Within HSE, CaLa2ZnTi2O9 (P2_1/c) is found to have a computed electronic band gap of 4.58 eV.
PbP2N4 (Pna21) (temperature: 300) was studied in Boltzmann equation in PET-MAD, on a structure that the potential relaxed and DFT didn't, where its MLIP-BTE ⟨κ_lat⟩ at 300 K equals 5.31 W/m-K, its lattice thermal conductivity along the most conductive direction at 300 K from the Boltzmann transport equation with a machine-learned potential equals 5.86 W/m-K, its κL along the lowest-κ direction at 300 K (MLIP, BTE) equals 5.02 W/m-K, its lattice thermal conductivity anisotropy ratio κ_max/κ_min at 300 K (BTE, machine-learned potential) equals 1.17, its MLIP-BTE average κ_lat at 300 K with no isotope scattering equals 5.32 W/m-K and its average phonon linewidth-to-frequency ratio at 300 K from the Boltzmann transport equation with a machine-learned interatomic potential equals 1.07 %.